Calculated properties

Q: What does r2SCAN meta-GGA give for S_Al at the Σ3 (111)[1-10] STGB in CsCl-type RuAl (substituting on the most compressed Al site, one solute atom per 0.62 nm²) (remark: not checked against measurements)?
A: The E_seg relative to a substitutional site in bulk RuAl (negative if bound) is -0.52 eV.